Simulation summary

| Formula | Symmetry | Case | Functional | Remark | Result |
|---|---|---|---|---|---|
| HfS4V | #10 | - | r2SCAN+rVV10 | - | magnetization M 0.17 μB per atom |
| Cu3Pt2 | #166 | - | EAM (force field) | - | bulk modulus K 156 GPa |
| P-gold monobromide | - | - | PBE0@PBE | - | theoretical Eg (direct) 3.196 eV |
| β-BaZn2As2 | I4/mmm | neutral Zn-on-As antisite, 25-atom cell | GGA-PBEsol | - | mean outward NN displacement Δr around the defect -0.196 Å; max. displacement of host atoms 0.324 Å |
| Y3SiF5 | P-62m | neutral F vacancy (3-fold site), 27-atom cell, from the pure elements | GGA-PBE | doubtful: it includes the strain energy of another functional's geometry | E_form 6.21 eV |
| AgAl2CuO4 | #187 | neutral Ag-site vacancy (V_Ag), 32-atom cell, chemical potentials of the pure elements | PET-OMat-S (machine-learned potential) | - | E_form 0.39 eV |
| Li2NbO6Ta | #146 | - | GGA-PBE | - | cell volume per atom 10.9 Å^3/atom |
| α-PtTi | - | Ag incorporated on the Pt sublattice (Ag_Pt), site fraction 1/16 | r²SCAN | doubtful: it includes the strain energy of another functional's geometry | ΔE_sub 2.15 eV |
| Ge2SbScSe5 | #156 | - | r2SCAN+rVV10 | doubtful: it includes the strain energy of another functional's geometry | ΔEf -0.68 eV per atom |
| copper gallium disulfide (CuGaS2) | #31 | (100) face, d_slab = 7.5 Å | GGA-PBE | - | surface energy γ 0.28 J m⁻² |
| alpha-magnesium antimonide | - | neutral Mg-site vacancy (V_Mg) (6-fold site), 30 atoms/cell | B3LYP | doubtful | total magnetic moment per cell 0.497 μB; highest spin moment of any atom 0.033 μB |
| (110) cubic barium chloride surface | #225 | d_slab = 15.5 Å | r²SCAN | - | VBM depth below vacuum 6.48 eV |
| HfPtS4 | - | 2D form | r2SCAN+rVV10 | - | electron affinity 4.85 eV |
| NiRuSi2Zr | #119 | neutral Si-site vacancy (V_Si), 25 atoms/cell | GGA-PBE | - | mean density of states in a window of roughly ±0.4 eV centred on EF 0.608 states/eV per atom |
| NbS8SnW2 | #187 | Se incorporated on the S sublattice (Se_S) (site 2 of 4), site fraction 1/24 | DFT-LDA | doubtful: it includes the strain energy of another functional's geometry | ΔE_sub 0.79 eV |
| CZn2 | #136 | - | PET-MAD-S 1.6 (machine-learned potential) | - | lowest zone-center optical phonon frequency (negative if imaginary) 83.31 cm-1 |
| Zn2SiGeAs4 | I-4 | neutral Si-on-Ge antisite, 40-atom cell, from the pure elements | r²SCAN | - | E_form -0.19 eV |
| CGe3Si4 | #38 | Sb incorporated on the Ge sublattice (Sb_Ge) (site 2 of 2), site fraction 1/12 | AM05 | doubtful: it includes the strain energy of another functional's geometry | ΔE_sub 0.75 eV |
| (11-20) IrRu surface | #187 | d_slab = 6.8 Å | GGA-PBEsol | - | mean density of states in a window of roughly ±0.2 eV centred on EF 1.459 states/eV per atom |
| HfTiO4 | C2/m | - | r²SCAN | - | cell volume per atom 13.1 Å^3/atom |
| SSe5Sn3 | #8 | 2D form, 4 monolayers | PBE+D3(BJ) | - | cleavage energy 0.37 J m⁻² |
| Lu2Zn17 | #166 | - | r²SCAN | - | ΔEf -0.23 eV per atom |
| lautite (CuAsS) | Pnma | (100) surface, 11.2 Å film | DFT-LDA | - | VBM depth below vacuum 4.54 eV |
| SeTe2 | #5 | Br incorporated on the Se sublattice (Br_Se), site fraction 1/8 | GGA-PBEsol | - | a-axis length 7.253 Å; unit-cell parameter b 4.259 Å; unit-cell edge length c 5.652 Å; mean distance between the dopant and its 2 nearest neighbours 3.011 Å; lattice volume change on a per-atom basis 0.350 % |
| iron thioindate (FeIn2S4) | #141 | Ag incorporated on the Fe sublattice (Ag_Fe), site fraction 1/4 | GGA-PBE | - | ΔE_sub 0.01 eV |
| (11-20) AlBN2 surface | #160 | d_slab = 5.7 Å | HSE06@PBE | - | theoretical band gap Eg 3.95 eV |
| Cd3STe2 | #8 | - | LAK | doubtful: it includes the strain energy of another functional's geometry | ΔEf -0.67 eV per atom |
| LaNb2O8Y | #5 | - | r²SCAN | - | cell volume per atom 13.1 Å^3/atom |
| Ba4ZrTiSn2O12 | I4/mmm | - | SevenNet-l3i5 (machine-learned potential) | - | cell volume per atom 14.4 Å^3/atom |
| BeCuIrLi | #216 | Pt incorporated on the Cu sublattice (Pt_Cu), site fraction 1/8 | r²SCAN | - | mean density of states in a window of roughly ±0.4 eV centred on EF 0.280 states/eV per atom |
| Co2Fe2MnNiPdPt | #160 | - | MACE-MPA-0 (machine-learned potential) | - | cell volume per atom 12.9 Å^3/atom |
| AgGeNaS3 | #4 | - | r2SCAN0 | doubtful: it includes the strain energy of another functional's geometry | mixing enthalpy with respect to Cmc21 Ag2GeS3 and Cmc21 Na2GeS3 5.449 meV per atom |